DFT results

Compound & Symmetry & Case & Theory & Remark & Result \\
\hline
Ag3AuSeS & I213 & S vacancy, in the growth that favours it most & r2SCAN with HSE06 band edges & further charges may be stable & E$_f$(q = 0, E$_F$ = E$_{VBM}$) 1.04 eV \\
Pb0.633Hg0.367Te & Fm-3m & random alloy & r2SCAN+rVV10 & - & volume per atom 33.0 Å^3/atom \\
orthorhombic Bi2 Ge1 O5 & Cmc2$_1$, no. 36 & substitutional tin on the bismuth site & r2SCAN with HSE06 band edges & - & (−/+) thermodynamic transition level above the valence band edge 2.32 eV; (−/+) thermodynamic transition level below the conduction band edge 1.45 eV \\
orthorhombic Ge1 Y1(1 0 0) surface & Pnma, no. 62 & terminated by Y over Ge & r2SCAN & - & electron work function 2.41 eV \\
tetragonal Ag4 Mg3(1 0 1) surface & I4/mmm, no. 139 & terminated by Ag over Ag and Mg & r2SCAN & - & displacement of surface silver atoms away from the middle of the slab -0.19 Å \\
triclinic S3 Sb2 & P$\bar{1}$, no. 2 & substitutional fluorine on the sulfur site, site multiplicity 2, Wyckoff letter i, coordinates 0.06, 0.09, 0.38 & DD-RSH-CAM & - & (0/+) thermodynamic transition level above the valence band edge 1.61 eV; (0/+) thermodynamic transition level below the conduction band edge 1.12 eV; (−/0) thermodynamic transition level above the valence band edge 1.98 eV; (−/0) thermodynamic transition level below the conduction band edge 0.75 eV \\
Na4MgTeO6 & C2 & interstitial O, in the growth that favours it most & r2SCAN with HSE06 band edges & - & E$_f$(q = +2, E$_F$ = E$_{VBM}$) 1.65 eV; E$_f$(q = +1, E$_F$ = E$_{VBM}$) 1.23 eV; E$_f$(q = 0, E$_F$ = E$_{VBM}$) 2.71 eV; E$_f$(q = -1, E$_F$ = E$_{VBM}$) 7.56 eV; E$_f$(q = -2, E$_F$ = E$_{VBM}$) 12.31 eV \\
wurtzite GaN & P63mc & C on N's site next to Li on Ga's site & HSE06 & C_N–Li_Ga can rearrange into a lower defect & pairing energy (E$_F$ at midgap, isolated defects minus complex) -0.10 eV; pairing energy (E$_F$ at the CBM, isolated defects minus complex) -1.70 eV; pairing energy (neutral defects, isolated defects minus complex) 1.32 eV \\
Ta$_{1.5}$V$_{0.5}$O$_5$ & C2/c, no. 15 & randomly mixed alloy & r2SCAN & - & ΔE$_f$ -2.91 eV atom⁻¹ \\
half-Heusler ZrNiBi(1 1 0) surface & - & terminated by ZrNiBi over ZrNiBi & r2SCAN & - & displacement of surface zirconium atoms away from the middle of the slab -0.12 Å; displacement of surface nickel atoms away from the middle of the slab -0.17 Å; displacement of surface bismuth atoms away from the middle of the slab 0.25 Å \\
periclase (MgO) & - & substitutional gallium on the magnesium site complexed with substitutional scandium on the magnesium site & HSE06 & - & total magnetisation (charge state +2) 0 μ_B; total magnetisation (charge state 0) 0 μ_B; total magnetisation (charge state -1) 1 μ_B \\
MgPSeS2 & C2/m & Br on S's site & r2SCAN+rVV10 with HSE06 band edges & - & full width at half maximum of the emission band at 300 K for electron capture at charge +1 0.58 eV \\
Mg$_2$Ni$_3$Si Laves phase & - & Ni$_{i}$ diffusion, path: the easiest that leads in all three directions & r2SCAN on a learned potential's paths & - & activation energy for migration in all three dimensions 0.63 eV \\
orthorhombic Ba1 O4 Y2 & Pnma, no. 62 & native yttrium interstitial, Δμ at the growth limit of lowest defect ΔH$_f$ & r2SCAN with HSE06 band edges & - & E$_f$(q = +3, E$_F$ = E$_{VBM}$) -5.98 eV; E$_f$(q = +1, E$_F$ = E$_{VBM}$) 2.77 eV \\
monoclinic PbC$_{10}$N$_2$H$_8$Br$_2$ & C2/m, no. 12 & - & r2SCAN+rVV10 & - & E$_{exfol}$ 17.5 meV/Å^2; E$_{exfol}$/atom 39 meV atom⁻¹; monolayer IP 5.34 eV \\
zinc-blende GaP & F-43m & O on P's site next to a vacancy of P & HSE06 & the host may rearrange around O_P–v_P(0); O_P–v_P can rearrange into a lower defect; v_P can rearrange into a lower defect & pairing energy (E$_F$ at midgap, isolated defects minus complex) 1.12 eV; pairing energy (neutral defects, isolated defects minus complex) 1.58 eV \\